First-principles data

We ran DFT-r2SCAN on an O atom (bonded to 1 In, 1 Ga and 2 Zn; 3.64 Å from the defect) at interstitial H (charge -1; as a hydroxyl; nearest metals Zn at 2.6 Å, In at 2.8 Å, Ga at 2.9 Å, Ga at 2.9 Å and In at 3.1 Å) in low-density non-crystalline InGaZnO₄ (mass density 5.53 g/cm³) (remark: such values missed their lab check; a learned potential made the glass; it may ionize in a larger cell; metals trap two of the electrons, and in HSE06 such forms are almost never as stable as charge +1) and found that its quadrupole coupling C_Q of ¹⁷O is -3.31 MHz and its field-gradient asymmetry η is 0.66.